Simulation summary

Q: What does r2SCAN+rVV10 give for a (301)-oriented surface of orthorhombic YRhO₃ (space group Pnma, no. 62) (remark: may be polar)?
A: The surface formation energy is 2.2 J/m2.

Q: What does r²SCAN give for the (10-10) surface of ZrRu2 (space group P63/mmc)?
A: The surface formation energy is 2.6 J/m2.

Q: What does r2SCAN+rVV10 give for a (010)-oriented surface of monoclinic Cu₂HgSnTe₃Se (space group Cm, no. 8)?
A: The surface formation energy is 0.5 J/m2.

Q: What does r²SCAN give for a (20-21)-oriented surface of hexagonal Ta₂MnFe₃ (space group P6₃/mmc, no. 194)?
A: The surface formation energy is 2.8 J/m2.

Task: estimate the r2SCAN+rVV10 result for a (010)-oriented surface of monoclinic Mg₂CdTe₃ (space group Cc, no. 9).
Answer: surface formation energy 0.4 J/m2

Task: estimate the r²SCAN result for the (10-1) surface of BiAl(BO3)2 (space group C2).
Answer: surface formation energy 0.9 J/m2

Task: estimate the r²SCAN result for the (001) surface of Y4Co3Ga16 (space group P4/mmm) (no spin).
Answer: surface formation energy 1.1 J/m2

Q: What does r2SCAN+rVV10 give for a (11-1)-oriented surface of triclinic MoIn₃Al₈Sb₁₂ (space group P1, no. 1)?
A: The surface formation energy is 0.7 J/m2.

Task: estimate the r²SCAN result for a (21-30)-oriented surface of hexagonal BaPt₅ (space group P6/mmm, no. 191).
Answer: surface formation energy 1.5 J/m2

Task: estimate the r2SCAN+rVV10 result for the (010) surface of Ag5Hg (space group Cmmm).
Answer: surface formation energy 1.1 J/m2

Q: What does r²SCAN give for the (201) surface of Hf3Si2 (space group P4/mbm)?
A: The surface formation energy is 2.1 J/m2.

Q: What does r²SCAN give for a (11-4)-oriented surface of monoclinic ordered Cu₂Cd₀.₆Zn₀.₄SnS₄ (space group C2, no. 5) (remark: may be polar)?
A: The surface formation energy is 0.5 J/m2.

Task: estimate the r²SCAN result for a (10-2)-oriented surface of monoclinic Mg₄Al₃Cr₄SbS₁₆ (space group P2/m, no. 10).
Answer: surface formation energy 0.8 J/m2

Task: estimate the r²SCAN result for a (100)-oriented surface of monoclinic ordered AgAlTe₀.₄₃₇₅Se₁.₅S₀.₀₆₂₅ (space group C2, no. 5) (remark: perhaps lowered by a distortion).
Answer: surface formation energy 0.6 J/m2

Task: estimate the r²SCAN result for the (021) surface of NaV3O7 (space group C2) (remark: may be polar).
Answer: surface formation energy 0.7 J/m2

Task: estimate the r²SCAN result for the (100) surface of Bi3Nb12ReO36 (space group P1).
Answer: surface formation energy 0.7 J/m2

Task: estimate the r²SCAN result for a (023)-oriented surface of triclinic La₁₃Ga₂ (space group P-1, no. 2).
Answer: surface formation energy 0.7 J/m2

Q: What does r2SCAN+rVV10 give for a (100)-oriented surface of orthorhombic Sc₂Ge (space group Pnma, no. 62)?
A: The surface formation energy is 1.6 J/m2.

Q: What does r²SCAN give for a (210)-oriented surface of cubic TbPd₂Sn (space group Fm-3m, no. 225)?
A: The surface formation energy is 1.3 J/m2.

Task: estimate the r²SCAN result for a (114)-oriented surface of orthorhombic U₃Fe₄Ge₄ (space group Immm, no. 71).
Answer: surface formation energy 1.5 J/m2

Task: estimate the r²SCAN result for a (101)-oriented surface of orthorhombic Ca₃PdN (space group Pnma, no. 62).
Answer: surface formation energy 0.7 J/m2

Task: estimate the r²SCAN result for a (011)-oriented surface of orthorhombic NaTa₃O₈ (space group Ibam, no. 72).
Answer: surface formation energy 1.1 J/m2

Task: estimate the r²SCAN result for the (11-20) surface of C40 TaSi2 (space group P6222).
Answer: surface formation energy 2.3 J/m2

Q: What does r2SCAN+rVV10 give for the (100) surface of SrY2O4 (space group Fd-3m) (remark: may be polar)?
A: The surface formation energy is 1.6 J/m2.

Q: What does r²SCAN give for a (010)-oriented surface of orthorhombic Ti₃GaN (space group Cmcm, no. 63)?
A: The surface formation energy is 2.4 J/m2.

Q: What does r²SCAN give for a (100)-oriented surface of beta-mercury tetraborate?
A: The surface formation energy is 0.9 J/m2.

Q: What does r²SCAN give for a (1-10)-oriented surface of triclinic Zn₁₂SnGe₅O₂₄ (space group P1, no. 1)?
A: The surface formation energy is 1.1 J/m2.

Q: What does r²SCAN give for a (001)-oriented surface of tetragonal Lu₄GeSe₃ (space group I4/mmm, no. 139)?
A: The surface formation energy is 0.7 J/m2.

Task: estimate the r²SCAN result for a (100)-oriented surface of tetragonal MnGa₂ (space group P4/mmm, no. 123).
Answer: surface formation energy 1.2 J/m2

Task: estimate the r²SCAN result for a (110)-oriented surface of cubic Mg₄Ag₃Al (space group Im-3m, no. 229).
Answer: surface formation energy 0.8 J/m2

Q: What does r²SCAN give for a (01-12)-oriented surface of rhombohedral Al₂Ti₅N₃ (space group R-3m, no. 166)?
A: The surface formation energy is 1.8 J/m2.

Task: estimate the r²SCAN result for the (011) surface of Ag2HgGeTeSe3 (space group P1).
Answer: surface formation energy 0.2 J/m2